{"formula": "MgZnGa", "sg": "P-6m2, #187", "case": "(11-20) slab, d_slab = 6.5 Å", "xc": "r²SCAN+D3(BJ)", "work function [eV]": 4.24}
{"formula": "CuGaAl", "sg": "P4/nmm, #129", "case": "(100) slab, d_slab = 22.4 Å", "xc": "optB88-vdW", "work function [eV]": 4.76}
{"formula": "Lu2Pt", "sg": "Pnma, #62", "case": "(010) slab, d_slab = 9.2 Å", "xc": "HSEsol", "work function [eV]": 3.22}
{"formula": "NbFeGe", "sg": "Pnma", "case": "(010) surface, 5.7 Å film", "xc": "HSE12s", "remark": "doubtful: the cells may be in different spin or electronic states, so their differences needn't come from the stated change", "work function [eV]": 4.45}
{"formula": "BaRh2GeP", "sg": "I4mm", "case": "(100) surface, 8.0 Å film", "xc": "DFT-LDA", "work function [eV]": 4.10}
{"formula": "Nb2IrCo3", "sg": "P63/mmc, #194", "case": "(10-10) slab, d_slab = 8.2 Å", "xc": "SG4", "work function [eV]": 4.14}
{"formula": "TiCoGeSi", "sg": "Pmn21, #31", "case": "(100) slab, d_slab = 3.8 Å", "xc": "WC", "work function [eV]": 4.64}
{"formula": "Ta2Al", "sg": "I41/amd, #141", "case": "(001) slab, d_slab = 12.9 Å", "xc": "rev-vdW-DF2", "work function [eV]": 4.73}
{"formula": "Mg3La3AuIn2", "sg": "P-62m", "case": "(10-10) surface, 19.9 Å film", "xc": "HSE06 hybrid DFT", "work function [eV]": 2.92}
{"formula": "TiRhSi", "case": "(100) film, thickness ~12 Å, Hf replacing the outermost Ti atoms", "xc": "r2SCAN meta-GGA", "work function [eV]": 3.12}
{"formula": "ordered W0.5Mo0.5Pt2", "case": "(110) film, thickness ~8 Å, Fe replacing the outermost Mo atoms", "xc": "r2SCAN meta-GGA", "remark": "doubtful", "work function [eV]": 5.09}
{"formula": "Mn2Co4Ga2C", "case": "(101) film, slab thickness of about 8 Å, indexed in the ordered cell, Co atoms nearest the surface replaced with Rh", "xc": "HSE06 hybrid DFT", "remark": "doubtful", "work function [eV]": 4.73}
{"formula": "YB2C2", "sg": "I4/mcm, #140", "case": "(101) slab, d_slab = 6.4 Å", "xc": "DFT (PBEsol)", "work function [eV]": 3.28}
{"formula": "La8Zn", "sg": "I4/mmm, #139", "case": "(110) slab, d_slab = 7.5 Å", "xc": "HSEsol", "work function [eV]": 2.91}
{"formula": "LaRhBN", "sg": "P4/nmm, #129", "case": "(001) slab, d_slab = 22.4 Å", "xc": "r²SCAN+SOC", "work function [eV]": 1.78}
{"formula": "Nb4Ru", "sg": "C2/m, #12", "case": "(110) slab, d_slab = 12.7 Å", "xc": "r²SCAN+SOC", "work function [eV]": 4.05}
{"formula": "SrMgZn2", "sg": "R-3m, #166", "case": "(11-20) slab, d_slab = 9.2 Å", "xc": "HSE06 hybrid DFT", "work function [eV]": 3.41}
{"formula": "Mo3InS3", "sg": "P63/m, #176", "case": "(0001) slab, d_slab = 8.8 Å", "xc": "DFT (PBEsol)", "work function [eV]": 4.48}
{"formula": "Nb4Ru5Zn", "sg": "P4/mmm", "case": "(110) surface, 8.9 Å film", "xc": "DFT (PBEsol)", "work function [eV]": 4.56}
{"formula": "Sc2Zn3Al", "sg": "P63/mmc, #194", "case": "(10-10) slab, d_slab = 4.5 Å", "xc": "HSE06 hybrid DFT", "work function [eV]": 3.62}
{"formula": "Sr3In4Ga2", "sg": "C2/m, #12", "case": "(010) slab, d_slab = 7.3 Å", "xc": "r²SCAN+SOC", "work function [eV]": 3.52}
{"formula": "Sc6IrSb2", "sg": "P-62m, #189", "case": "(10-10) slab, d_slab = 6.6 Å", "xc": "HSE12", "work function [eV]": 3.08}
{"formula": "TaW2Mo", "sg": "Immm, #71", "case": "(010) slab, d_slab = 4.5 Å", "xc": "vdW-DF3-opt1", "work function [eV]": 4.70}
{"formula": "MgAl2Se4", "case": "Ge on the Al site in a sheet, 1/8 substitution", "xc": "HSE06 hybrid DFT", "remark": "doubtful", "work function [eV]": 4.62}
{"formula": "HfAuAl", "sg": "P-62m", "case": "(10-10) surface, 11.7 Å film", "xc": "v2-sregTM", "work function [eV]": 4.01}
{"formula": "V2AuS4", "sg": "Imm2", "case": "(110) surface, 6.1 Å film", "xc": "rMS-RPBEl", "work function [eV]": 4.76}
{"formula": "Pd4Cu3Al2", "sg": "P-3m1", "case": "(10-11) surface, 9.9 Å film", "xc": "r2SCAN meta-GGA", "work function [eV]": 4.42}
{"formula": "Zr4NS", "case": "(110) film, about 8 Å thick ({100} on the underlying tetragonal axes), with Te for the outermost S", "xc": "HISS+SOC", "work function [eV]": 3.22}
{"formula": "V4Mo3", "sg": "R-3m, #166", "case": "(0001) slab, d_slab = 12.4 Å", "xc": "HSE06 hybrid DFT", "work function [eV]": 3.87}
{"formula": "Y2Ag2Sn", "sg": "P4/mbm, #127", "case": "(100) slab, d_slab = 11.4 Å", "xc": "r2SCAN meta-GGA", "work function [eV]": 3.19}
{"formula": "TaCu2Al", "sg": "P4mm, #99", "case": "(110) slab, d_slab = 6.0 Å", "xc": "r2SCAN meta-GGA", "work function [eV]": 4.37}
{"formula": "Ti4Al3", "sg": "P63/m, #176", "case": "(0001) slab, d_slab = 4.5 Å", "xc": "DFT (PBEsol)", "work function [eV]": 4.43}